Calculated properties

HSE06 ΔSCF on r2SCAN+rVV10 geometries run on bare amorphous InGaZnO4 substrate, surface Zn atom (bonded to 3 O, and to N of the adsorbate; 1.1 Å below the adsorbate-free surface's top heavy atom) beside reacted ZrCp(NMe2)3 (split into C9H17N2Zr (on O and Zn) and C2H6N (on Ga)), surface concentration Γ = 0.86 nm⁻² (remark: its lab check passed, but had no case like this; one small patch, and a learned potential made the glass; other products may be lower) finished: binding energy offset of the zinc 2p3/2 photoemission peak from the substrate's own peak = 0.34 eV
HSE06 ΔSCF on r2SCAN+rVV10 geometries run on bare wurtzite ZnO(10-10), surface Zn atom (bonded to 3 O, and to O of the adsorbate; 0.1 Å above the adsorbate-free surface's top heavy atom; one of 2 alike) beside the adsorbed product of the step MoO2Cl* → MoO2* + Cl* (earlier: MoO2Cl2 dissociates at its bond to Cl), coverage 0.75 per nm² (remark: its lab check passed, but had no case like this; the product may have lower forms) finished: binding energy offset of the zinc 2p3/2 photoemission peak from the substrate's own peak = -0.10 eV